## Pb5S2SeTe2 (space group C2/m), (010) surface, 6.5 Å film
LDA results
electron affinity (EA): 4.36 eV

## Hf2CrN3 (space group I4/mmm), (001) surface, 13.1 Å film
r2SCAN+rVV10 results
average DOS within approximately ±0.2 eV of the Fermi level: 0.273 states/eV per atom
near-EF spin polarization: 7.67 %
highest spin moment of any atom: 3.071 μB

## Fe4Co3Pd (space group I41/amd), (110) surface, 8.1 Å film
r2SCAN results
E_vac − EF: 4.80 eV

## orthorhombic lanthanum iron carbide (La3FeC3) (space group Cmcm)
HSE12s results
average DOS within approximately ±0.4 eV of the Fermi level: 0.323 states/eV per atom
near-EF spin polarization: 19.57 %
highest spin moment of any atom: 2.200 μB